DFT results

- scandium vanadium carbide (Sc2VC2) (C2/c, #15): MACE-MPA-0 (machine-learned potential) lowest optical phonon at the zone centre (negative if imaginary) 125.6 cm⁻¹
- barium strontium platinum oxide (BaSrPtO3) (C2/m, #12): DFT (PBEsol) lowest optical phonon at the zone centre (negative if imaginary) 74.74 cm⁻¹
- Al3BP3As (Pmm2, #25): PET-OMAD-S (machine-learned potential) lowest optical phonon at the zone centre (negative if imaginary) 59.03 cm⁻¹
- Ta3V2Mo3 (Immm): DFT (PBEsol) lowest optical phonon at the zone centre (negative if imaginary) 92.35 cm⁻¹
- strontium calcium bismuth sulfide (Sr2Ca2Bi2S) (I4/mmm, #139): PET-MAD-S 1.6 (machine-learned potential) lowest optical phonon at the zone centre (negative if imaginary) 51.75 cm⁻¹
- Pt-Ni compound Pt4Ni5 (I4/mmm, #139): EAM (force field) lowest optical phonon at the zone centre (negative if imaginary) 88.87 cm⁻¹
- Pd-Ni compound Pd3Ni2 (C2/c, #15): SevenNet-l3i5 (machine-learned potential) lowest optical phonon at the zone centre (negative if imaginary) 55.94 cm⁻¹
- Fe-Co-Ni compound Fe6Co5Ni (P-3m1, #164): DFT (PBEsol) lowest optical phonon at the zone centre (negative if imaginary) 87.28 cm⁻¹
- WPt5 (R32): DFT (r2SCAN) lowest optical phonon at the zone centre (negative if imaginary) 67.90 cm⁻¹
- CaPdAuAg (I-4m2): PET-OMat-S (machine-learned potential) lowest optical phonon at the zone centre (negative if imaginary) 89.18 cm⁻¹
- Sc-Co-Zn compound Sc2Co2Zn (Immm, #71): PET-OMat-S (machine-learned potential) lowest optical phonon at the zone centre (negative if imaginary) 130.9 cm⁻¹
- Hf2TiC2 (C2/m): DFT (PBEsol) lowest optical phonon at the zone centre (negative if imaginary) 131.7 cm⁻¹